Simulation summary

* hexagonal Sc3Ru3As2P (P-62m): r2SCAN mean atomic volume 15.7 A^3/atom
* monoclinic La3CF5 (C2/c): r2SCAN formation energy per atom -3.43 eV per atom
* monoclinic CaAsS3 (P21/c): r2SCAN formation energy per atom -1.01 eV per atom
* tetragonal RhPd3In4 intermetallic (P4/mmm): r2SCAN mean Bader atomic volume of rhodium 18.4 Å^3, mean Bader atomic volume of palladium 18.4 Å^3, mean Bader atomic volume of indium 16.0 Å^3